DFT results

## nonpolar o-phase (Pbcn) Hf0.5Zr0.5O2 (101) film with 8 layers of metal ions and vacuum on both sides, orientation given in the axes of a 4.9 × 5.7 × 5.2 Å cell, Hf planes alternating with Zr planes, both faces clean
r²SCAN+rVV10 results
remark: the same calculation in HSE06 missed its lab check; it may have no barrier to the lower form; only metastable; the k-mesh can miss a band edge
ionisation energy (from the bulk band edge, face with the lower vacuum level): 7.21 eV